Calculated properties

Task: estimate the transition-state theory on r2SCAN+rVV10 result for a single Cu adatom on Cu(100) under 1.5% of biaxial tension (remark: not checked against measurements; the prefactor is assumed, and may be tenfold off).
Answer: single-path rate of place exchange between adatom and surface atom at 25 °C 0.57 s⁻¹, single-path rate of place exchange between adatom and surface atom at 100 °C 220 s⁻¹, single-path rate of place exchange between adatom and surface atom at 250 °C 190000 s⁻¹ and single-path rate of place exchange between adatom and surface atom at 400 °C 7.9e+06 s⁻¹

Task: estimate the transition-state theory on PBEsol with r2SCAN+rVV10's prefactor result for a Mo self-adatom on Mo(110) with 25 at.% Cu in the outermost layer (remark: not checked against measurements; the added element's arrangement is assumed; the prefactor is assumed, and may be tenfold off).
Answer: single-path rate of place exchange between adatom and surface atom at 25 °C 2.6e-05 s⁻¹, single-path rate of place exchange between adatom and surface atom at 100 °C 0.064 s⁻¹, single-path rate of place exchange between adatom and surface atom at 250 °C 480 s⁻¹ and single-path rate of place exchange between adatom and surface atom at 400 °C 66000 s⁻¹